Calculated properties

## RbNaMnBr₄ (space group P2₁/m, #11)
HSE06 results
computed min. direct gap: 4.62 eV

## Na₃Ca₂US₆ (space group C2/m, #12)
HSE06 results
computed min. direct gap: 3.01 eV

## Cs₄Mg₃CdF₁₂ (space group R-3m, #166)
HSE06 results
computed min. direct gap: 7.82 eV
computed SOC-corrected band gap: 7.72 eV

## MnFeSiO4 (space group Pnma)
HSE06 results
computed min. direct gap: 3.29 eV

## BaFeSn₂F₈ (space group P-1, #2)
r2SCAN+U results
computed min. direct gap: 2.97 eV
computed SOC-corrected band gap: 2.92 eV

## Fr4Ca3Cl10 (space group I4/mmm)
HSE06 results
computed min. direct gap: 6.45 eV
computed SOC-corrected band gap: 6.32 eV
computed spin-orbit-corrected direct band-gap energy: 6.34 eV

## Ac₂BiN (space group P4/nmm, #129)
r2SCAN+rVV10 results
computed min. direct gap: 0.15 eV
computed SOC-corrected band gap: 0.00 eV

## Rb2EuF6 (space group P-3m1)
HSE06 results
computed min. direct gap: 2.02 eV

## FeAl₂Br₈ (space group C2/m, #12)
HSE06 results
computed min. direct gap: 4.00 eV

## Na₂CePrS₄ (space group P2/m, #10)
HSE06 results
remark: 4f levels left out
computed min. direct gap: 2.82 eV

## Ca₂P₂S₆ (space group R-3, #148)
HSE06 results
computed min. direct gap: 3.86 eV
computed SOC-corrected band gap: 3.78 eV

## Rb5ThO5 (space group C2/m)
HSE06 results
computed min. direct gap: 0.61 eV

## CuC₅NH₃I₄ (space group P-1, #2)
HSE06 results
computed min. direct gap: 2.08 eV
computed SOC-corrected band gap: 1.93 eV
computed spin-orbit-corrected direct band-gap energy: 2.02 eV

## Li3Mn3CrO8 (space group C2/m)
HSE06 results
computed min. direct gap: 2.09 eV

## BiMg2O4 (space group Fd-3m)
HSE06 results
computed min. direct gap: 1.29 eV

## CaCrB3O7 (space group Cmme)
r2SCAN+U results
computed min. direct gap: 3.04 eV

## Rb₃Ag₃MgBr₈ (space group R-3m, #166)
r2SCAN+rVV10 results
computed min. direct gap: 3.02 eV

## C₈H₇N₃ (space group P2₁/c, #14)
r2SCAN+rVV10 results
computed min. direct gap: 3.62 eV

## SrEr₂S₄ (space group Pnma, #62)
HSE06 results
remark: 4f levels left out
computed min. direct gap: 2.72 eV
experimental value: band gap 3.54 eV (orthorhombic)

## Ca₃Ga₂As₄ (space group C2/c, #15)
r2SCAN results
computed min. direct gap: 1.09 eV

## LiLa3SiS7 (space group P63)
HSE06 results
computed min. direct gap: 2.94 eV
computed SOC-corrected band gap: 2.77 eV

## PtSnS4 (space group P2/m)
GW (G₀W₀@r2SCAN) results
computed min. direct gap: 2.21 eV
quasiparticle renormalization factor Z at the VBM: 0.74
Z_CBM: 0.76
computed SOC-corrected band gap: 1.92 eV
computed spin-orbit-corrected direct band-gap energy: 2.24 eV

## alpha-Bi₂Sn₂O₇ (space group Cc, #9)
HSE06 results
computed min. direct gap: 3.78 eV
computed SOC-corrected band gap: 3.35 eV
computed spin-orbit-corrected direct band-gap energy: 3.37 eV
experimental value: Bi2Sn2O7 (phase not stated): optical gap 2.79 eV (powder, direct-transition Tauc plot, UV-vis diffuse reflectance)

## MgBeB₁₄ (space group Imma, #74)
r2SCAN results
computed min. direct gap: 1.77 eV